Computed values

Ti-Fe-Ni compound Ti4FeNi [P4/mmm] by PBEsol → C33 219.5 GPa, C44 72.11 GPa, ν_VRH 0.308, polycrystalline P-wave velocity 6.445 km s⁻¹, transverse sound velocity vt of the polycrystalline aggregate 3.392 km s⁻¹, ΘD (elastic) 470.1 K
Cs2MgCl4 (cesium magnesium chloride) [I4/mmm] by PBEsol → formation enthalpy -2.03 eV atom⁻¹
Ni-Au-Sn compound Ni2AuSn2 [P3m1], at 3 GPa by r2SCAN → volumetric strain -2.153 %
Cs2BaSrCl6 [P4/m] by PBEsol → ⟨ε∞⟩ 2.659, mean long-wavelength refractive index 1.631, birefringence Δn (ne − no) 0.023